Compound	Symmetry	Method	Result
TlIn₂Cl₃	Cmcm	r2SCAN	lightest principal electron mass 0.22 mₑ; maximum directional electron effective mass 0.39 mₑ; electron effective mass for density of states calculations 0.53 mₑ; energy separation to the next conduction band at the CBM 1.24 eV; minimum interband spacing to the next-higher band over near-edge electron states 0.56 eV; hole effective mass in the lightest direction 0.25 mₑ
SnBrCl	Pnma	r2SCAN+rVV10	electron effective mass for density of states calculations 1.767 mₑ; lightest principal electron mass 0.29 mₑ; maximum directional electron effective mass 2.438 mₑ; energy separation to the next conduction band at the CBM 0.12 eV; hole density-of-states effective mass 2.991 mₑ; hole effective mass in the lightest direction 1.032 mₑ